Calculated properties

formula	case	method	remark	Arrhenius activation energy referenced to the adsorbed state at 250 °C [eV]	log10 of the rate constant from the adsorbed state in s⁻¹ at 250 °C	lg(k_rev/s⁻¹), T = 250 °C	log10 of the reactive sticking coefficient at 250 °C
a-SiO₂ (4.1 OH/nm²)	reaction O-H* + ZrCl4 → O-ZrCl3* + HCl, 1.45 nm² cell, gas at 10 Pa	transition-state theory on HSE06-D3(BJ)//r2SCAN+rVV10	r2SCAN+rVV10 missed its lab check on sticking probabilities; one patch of a glass that a learned potential made; the slab has a lower form	0.51	7.6	9.6	0.0